First-principles data

compound; system; method; remark; result
adsorbed SiH₂I on Si-terminated TaSi₂(10-12) carrying 7.9 pre-adsorbed Br per nm²; surface cell area 1.53 nm²; rev-vdW-DF2; "the surface itself rearranges; the layer rearranges into a higher form than its reference, and a lower one may exist; an adsorbed state may be short-lived; the layer has a lower arrangement that the search missed; may include a further rebuilding of the surface"; "d_min(Si_ads-Si_surf) 2.40 Å; longest Si-H bond length in the adsorbate 1.49 Å; intramolecular Si–I bond length of the adsorbed species 2.49 Å"
SiH2Cl adsorbed on Si-terminated tetragonal WSi2(112) precovered with 12.9 O per nm²; 1.24 nm² cell; rev-vdW-DF2; "the surface itself rearranges; may include a further rebuilding of the surface"; "d_min(Si_ads-Si_surf) 2.42 Å; longest Si-H bond length in the adsorbate 1.57 Å; intramolecular Si–Cl bond length of the adsorbed species 2.06 Å"